Simulation summary

## low-density amorphous InGaZnO₄ (5.24 g/cm³), O atom (neighbours Zn at 1.90 Å (which has 4 O), In at 2.04 Å (4 O), In at 2.15 Å (5 O); 2.36 Å from the defect) at an O vacancy holding one H (charge 0; as H on metal; the missing O was bonded to 2 In and 1 Zn; nearest metals In at 1.8 Å, In at 1.9 Å, Zn at 2.2 Å, Zn at 2.5 Å and In at 3.5 Å)
HSE06 on r2SCAN geometries results
remark: not checked against measurements; a learned potential made the glass; this form is never the stable one in HSE06
¹⁷O a_iso: -40.1 MHz
¹⁷O hyperfine coupling A_xx (smallest-magnitude principal value): -23.6 MHz
¹⁷O hyperfine tensor eigenvalue of second-largest magnitude: -23.9 MHz
oxygen-17 principal hyperfine parameter A of largest magnitude: -72.9 MHz